Computed values

gas-phase dissociation AlMe3(AsH3)⁺ → AlMe3 + AsH3⁺ / ωB97M-V//ωB97X-D3(BJ) (remark: not checked against measurements) / dissociation energy at 0 K 1.76 eV
rutile cell of 16 TiO2 formula units with 2 Ti replaced with Al and 1 O atom removed, lowest arrangement found, (110) film at -1% biaxial strain, space group Fmm2, the ideal rutile cell's axes a ≤ b, single domain at 0 K and fixed strain / DFT (LDA) (remark: the same calculation in r2SCAN+rVV10 missed its lab check; the rutile cell can't hold a distortion that may lower it; functionals disagree on how polar it is; for one orientation of the dopants; the cell is polar, so this may be a frozen ferroelectric's response; undoped rutile TiO2 comes out much too soft) / mean static permittivity 127 / static permittivity normal to the film 132 / static permittivity along a 87.3 / static permittivity along b 87.3 / static permittivity along c 208
an isolated pair of neutral Zn and Hg atoms, lowest electronic state found, relative to the separate atoms / scalar-relativistic LDA (remark: not checked against measurements) / interaction energy (0.8 Å apart) 500.5 eV / interaction energy (0.9 Å apart) 309.0 eV / interaction energy (1 Å apart) 195.8 eV / interaction energy (1.1 Å apart) 125.6 eV / interaction energy (1.2 Å apart) 80.48 eV / interaction energy (1.3 Å apart) 51.78 eV
Br atom elimination from CoClBr2 upon gas-phase electron capture to leave the CoClBr⁻ anion / r²SCAN-D4//ωB97X-D3(BJ) (remark: not checked against measurements) / thermochemical threshold energy at 0 K -0.50 eV
amorphous In2O3, In atom (bonded to 6 O; 3.11 Å from the defect) at interstitial H (charge -1; as H on metal; nearest metals In at 1.9 Å, In at 2.0 Å, In at 2.8 Å, In at 2.8 Å and In at 3.1 Å) / LAK on r²SCAN geometries (remark: such values missed their lab check, which had only other elements; a learned potential made the glass; usually not the lowest form at this charge; includes a lasting rearrangement of the glass) / quadrupole coupling C_Q of ¹¹⁵In 142 MHz
aqueous cleavage of the Si-O bond of Si(CH3)3-OSi(OH)3 (a cluster model of a silylated oxide or low-k film) by H2SO4, reactants plus 3 explicit H2O, preformed etchant complex conc. 1 M, direct non-adduct route / PBE0-D3(BJ)/SMD//B3LYP-D4 (remark: this method missed its lab check; the change with temperature is unreliable) / log10 of the Eyring rate per bond in s⁻¹ (80 °C, 1 mol/L of preassociated etchant) -4.3 / log10 of the Eyring rate per bond in s⁻¹ (160 °C, 1 mol/L of preassociated etchant) -2.9
gas-phase ion-pair formation e⁻ + SiH2(SMe2) → SiH2⁻ + Me2S⁺ + e⁻ / r²SCAN-D4//ωB97X-D3(BJ) (remark: not checked against measurements) / thermochemical threshold energy at 0 K 8.35 eV
short-circuited Ru(0001)/Hf0.5Zr0.5O2(111)/Ru(0001) capacitor with a polar Pca2_1 film, 6 cation planes thick, ordered alloy, hcp Ru strained to fit the film, abrupt single-domain model, polarization counted from cubic fluorite, with Y in place of all the outermost cations and 1/2 O removed for each outermost cation at its top interface, polarized toward the top interface / LDA on r²SCAN+rVV10 geometries (remark: not checked against measurements) / out-of-plane electric field in the film (negative if it opposes the polarization) 1.7 MV/cm